First-principles data

the ClCO + Cl channel of gas-phase COCl2 dissociation was studied in r2SCAN-D4//ωB97X-D3(BJ) (remark: not checked against measurements), where its dissociation energy at 0 K equals 3.27 eV.
the surface reaction MoOCl4(ads) + H(ads) → MoOCl3(ads) + HCl(ads) on Mo(110) was studied in RPBE//rev-vdW-DF2 (remark: this method puts whole depositions too far uphill), where its reaction energy E_rxn, non-interacting separate adsorbates equals 1.38 eV.
Within r2SCAN, lanthanum replacing silicon in sinoite (Si2ON2) is found to have a shortest La–O bond length, q = 0 of 2.13 angstrom, a lanthanum displacement from the lattice site in the 0 charge state of 1.89 angstrom, a shortest La–O bond length, q = -1 of 2.16 angstrom, a lanthanum displacement from the lattice site in the -1 charge state of 0.92 angstrom, a shortest La–O bond length, q = -2 of 2.28 angstrom and a lanthanum displacement from the lattice site in the -2 charge state of 0.90 angstrom.
Within LAK on r2SCAN geometries, the nearest metal to an H on metal at an O vacancy holding two H (charge 0) in amorphous InGaZnO4 (cooled at 270 K/ps) (remark: such values missed their lab check; a learned potential made the glass; some sites include a lasting rearrangement of the glass) is found to have an average magnitude of C_Q(⁶⁷Zn) over 5 such Zn sites of 19.9 MHz, a minimum magnitude of the ⁶⁷Zn quadrupolar coupling constant C_Q over 5 sites where that atom is Zn of 13.6 MHz, a greatest magnitude of C_Q = e²qQ/h for ⁶⁷Zn among 5 sites where the species is Zn of 23.5 MHz, a 1σ variation over 5 Zn sites in the unsigned ⁶⁷Zn NMR quadrupolar coupling C_Q of 3.9 MHz, a mean absolute ⁷¹Ga NQCC (C_Q) across 8 sites where that atom is Ga of 21.5 MHz and a minimum absolute ⁷¹Ga quadrupolar coupling constant C_Q among 8 sites where that atom is Ga of 5.5 MHz.
an K atom dissolved interstitially in amorphous Al3O3N (εF = Eg/2, referenced to the VBM) was studied in HSE06 on r2SCAN geometries (remark: not checked against measurements; a learned potential made the glass), where its q of the most stable charge state equals 1 e.
Within HSE06 (relaxed in HSE06), interstitial molecular O2 in amorphous In-Ga-Zn-O with In:Ga:Zn of 5:1:3 (adjacent to a void, where the charge 0 state is a triplet O2 molecule with no metal bound to either O, Fermi energy at the conduction band edge, relative to gaseous O2) (remark: a learned potential made the glass; not checked against measurements, and a related check on crystals missed; without dispersion; one site in one model) is found to have an E_form, charge state 0 of 0.82 eV and an E_form, charge state -1 of 0.38 eV.
Within r2SCAN+rVV10//rev-vdW-DF2, Ta(NH)I5/ε-TaN(10-11) (N-terminated surface) (remark: the same calculation in rev-vdW-DF2 missed its lab check; may include the slab's own magnetism; a pose with a barely broken bond is lower; some starts fell apart, so it may be short-lived) is found to have a ΔE_form (ref. Ta(s), HI(g), NH3(g), H2(g)) of -8.50 eV.
Within PBEsol, polar orthorhombic (Pca21) Hf0.5Zr0.5O2 with Gd on 6.25% of the cation sites, Ce on 3.12% of the cation sites and compensating vacancies on 1.56% of the O sites (stress-free, one quasi-random Zr15Hf14Gd2CeO63 cell, lowest unconstrained path found for polarization reversal in 32 formula units) (remark: not checked against measurements) is found to have a ferroelectric switching barrier of 32.6 meV per formula unit.
Within HSE06 on r2SCAN+rVV10 geometries, polar orthorhombic (Pca21) ZrO2 with Lu on 6.25% of the cation sites and Ta on 6.25% of the cation sites (no applied stress, one quasirandom Zr28Lu2Ta2O64 supercell, single-domain homogeneous reversal by way of the T phase (P4_2/nmc)) is found to have a calculated E_gap (at the transition state) of 5.44 eV.
Within r2SCAN on r2SCAN+rVV10 geometries, a Si atom (in Cl4Si2; bonded to 2 Cl and Si, and to Si of the surface) of reacted Si2Cl6 (split into Cl4Si2 (on Ni and Si) and 2 × Cl (on Si)) on clean NiSi(010) surface (indexed in Pnma with b as the shortest axis) (surface coverage 0.89 nm⁻²) (remark: the thin slab distorts; the surface is metastable, as it has a lower form; other products may be lower) is found to have a ground-state QTAIM charge of Si of 0.97 e, a Bader atomic charge q(Si) in the core-hole final state, hole charge counted of 0.22 e and an adsorbate's uptake of Bader electrons in response to core ionisation (overstates the charge transfer) of 1.10.
Within ωB97M-V//r2SCAN+rVV10, the ligand transfer O* + SOCl2 → O-SOCl* + Cl*, which hands Cl to a top Hf atom (originally bonded to 6 O) on pristine monoclinic HfO2(-111) (1.31 nm² surface cell) (remark: not checked against measurements; a higher saddle may lie on the way; the ligand ends on another atom; the saddle covers only a later part of the step; the saddle covers only part of the step) is found to have a reverse barrier of 2.33 eV.
Within r2SCAN+rVV10, one Cr atom on free-standing monolayer 1H-MoS2 with Re in place of one Mo (where it lands, in a periodic sheet of 81 atoms) is found to have an ε_HOMO relative to E_vac on the atom's side of -4.42 eV and a lowest unoccupied level relative to vacuum on the atom side of -4.16 eV.
The etch step (*NH)(*O)2SiF + HF(g) + H2O(g) → (*NH)(*O)SiF2 + *OH + H2O(g) (HF breaking the Si-O back bond, with H2O as the proton's relay; NH in place of one of the site's O neighbours) on α-cristobalite SiO2(101) with 4.9 single silanols per nm² (1.63 nm² cell) was studied in HSE06-D3(BJ)//r2SCAN+rVV10 with a ωB97M-V cluster correction (remark: not checked against measurements; a better way to the gas may need less), where its energy required to desorb the volatile reaction product equals 0.70 eV.
polar orthorhombic (Pca21) ZrO2 with N on 6.25% of the anion sites and compensating vacancies on 3.12% of the O sites (stress-free, Zr32O58N4 cell, single domain, axis 1 the long one and 3 along the polarization as counted from fluorite) was studied in LDA (remark: not checked against measurements; the polar phase is strongly distorted; a more distorted form of the stress-free polar phase is lower), where its stiffness tensor element c44 equals 71 GPa, its stiffness tensor element c55 equals 70 GPa and its stiffness tensor element c66 equals 97 GPa.
Within PBEsol, a supported Ag_6 cluster on bare TiN(111), Ti-terminated (unreacted with the surface) (remark: the same calculation in r2SCAN+rVV10 missed its lab check; a larger cell may hold a lower, longer shape; the slab's magnetism may be an artefact) is found to have an energy of the heaped or upright form less the flat-lying form of 1.19 eV.
Within RPBE//r2SCAN+rVV10, the reaction Ti(CF3COO)2* + CF3COOH(g) → Ti(CF3COO)3* + H* (on O) at a top Ti atom (originally bonded to 5 O) on clean (110) facet of rutile-structured TiO2 (1.15 nm² surface cell) (remark: not checked against measurements; a state may be metastable; sensitive to the slab's thickness) is found to have an energy of reaction for ligand uptake of -0.08 eV.
Within ωB97M-V//ωB97X-D3(BJ), gaseous GaH(NEtMe)⁺ (cation of: (ethylmethylamido)hydridogallium) is found to have a spin multiplicity of the lowest electronic state of 1.
Ge on P's site in zinc-blende GaP (F-43m) (charge -1, no free-carrier scattering, 1e20 defects/cm³) was studied in r2SCAN + T-matrix and Boltzmann transport (remark: this method missed its lab check on dopants that give free carriers; the defect's scattering is probably a little low), where its lattice thermal conductivity suppression (1 − κL/κL,0) at 300 K equals 42 % and its 300 K thermal resistivity rise due to defects equals 7.0 m K/kW.
Within r2SCAN + spin-orbit coupling, ScCd7 (Cmcm) (r2SCAN structure, axes a < c < b) is found to have a specific Sharvin conductance, (001) plane of 0.412 ×10¹⁵ S/m², a specific Sharvin conductance, (100) plane of 0.413 ×10¹⁵ S/m², a specific Sharvin conductance, (010) plane of 0.429 ×10¹⁵ S/m², a specific Sharvin conductance, (110) plane of 0.425 ×10¹⁵ S/m², a specific Sharvin conductance, (101) plane of 0.416 ×10¹⁵ S/m² and a specific Sharvin conductance, (011) plane of 0.442 ×10¹⁵ S/m².
the reaction Ir(MeCp)(chd)(g) + 9/2 CH3CH(CH3)OH(g) → Ir(s) + 9/2 CH3C(CH3)O(g) + 6 C2H4(g) (chd: 1,3-cyclohexadiene) was studied in ωB97M-V with measured sublimation enthalpies (remark: this method missed its lab check), where its ΔH_rxn(298 K) equals 3.64 eV.
Within RPBE//r2SCAN+rVV10, the reaction AsH3(g) → AsH2* + H* (dissociative adsorption) at neighbouring atoms of two dimers in one row (bare Si and bare Si) on clean Si(001)-2×1 (2.36 nm² cell) (remark: not checked against measurements; a state with two lone dangling bonds may have a lower, spin-polarized form) is found to have an overall reaction energy, from the separated reactants to the product of -1.58 eV.
Within rev-vdW-DF2, an ordered monolayer of the thiol C11H22S (R-SH → RS* + H*, R = undec-10-enyl, H* on a surface anion) on clean Cu2O(111) (3.23 × 10¹⁴ molecules/cm², 1 per cell) (remark: this kind of calculation missed its lab check; such changes were mostly too negative; a non-stoichiometric surface may be more stable; includes a rearrangement of the surface) is found to have a surface-dipole contribution to the work function change on coating (vacuum-level step, no band bending) of -1.16 eV.
Within r2SCAN-D4//PBE0-D3(BJ), the gas-phase reaction SiCl2 → SiCl + Cl is found to have a bond strength as the dissociation enthalpy at T = 298 K of 433.2 kJ/mol.
SiH* on Ru/Si-terminated RuSi(110) (CsCl-type) (surface cell area 0.97 nm²) was studied in rev-vdW-DF2 (remark: at best metastable in rev-vdW-DF2), where its WF at 9.3 per nm² equals 4.50 eV and its q_Bader per adsorbate (average, 9.3 nm⁻²) equals 0.19 e.